{"compound": "amorphous In38Ga33Zn29 oxide", "method": "r²SCAN+rVV10", "remark": "a learned potential made the glass", "density (d) [g/cm³]": 6.043, "elastic modulus (E) [GPa]": 108, "average cation coordination": 4.91, "average distance between bonded atoms [Å]": 2.037, "formation energy E_f [eV atom⁻¹]": -1.80}
{"compound": "a-Ge₂₃Sb₁₁Se₆₆", "method": "r²SCAN with HSE06's shift", "remark": "a learned potential made the glass", "refractive index at 1550 nm": 2.637}